Calculated properties

According to DFT-r2SCAN, Zr3CrAl3Ge2 [P-62m] has an average net Bader charge per Zr atom of 1.31 e, an average net Bader charge per Cr atom of -1.51 e, an average net Bader charge per Al atom of 0.71 e and an average net Bader charge per Ge atom of -2.26 e.
At the r2SCAN+U level, CuCoTeO6 [Pc] shows a largest magnetic moment from the spin density integrated over an atomic sphere of 1.04 μ_B and an energy of the most stable non-altermagnetic spin configuration with respect to the most stable altermagnetic one of -53 meV per magnetic atom.
At the r2SCAN with spin–orbit coupling level, LiCr3O8 [C2/m] shows a MAE/V of 0.039 MJ/m³ and an anisotropy energy E_ani of 0.034 meV per magnetic atom.
At the DFT-r2SCAN level, Ca3Zn2Al9 [Immm] shows an ε_2^inter(0.5 eV) of 92, an ε_2^inter(0.75 eV) of 64, an ε_2^inter(1 eV) of 39, an ε_2^inter(1.25 eV) of 31, an ε_2^inter(1.5 eV) of 30 and an ε_2^inter(2 eV) of 31.
At the r2SCAN+rVV10 level, U(HPO3)2 [P-3m1] shows a largest magnetic moment from the spin density integrated over an atomic sphere of 1.68 μ_B.
At the r2SCAN+rVV10 level, La6IrSe3S2 [C2/m] shows an average volume per atom of 27.1 Å^3/atom.
According to DFT-HSE06, InAlSnF6 [Cm] has a calculated lowest direct bandgap of 4.41 eV, a calculated E_g (with SOC) of 4.38 eV and a calculated spin-orbit-corrected direct band-gap energy of 4.38 eV.
At the DFT-r2SCAN level, LiCuPtO4 [Imma] shows a Cu-projected spin moment magnitude from a calculation with spin-orbit coupling of 0.99 μ_B.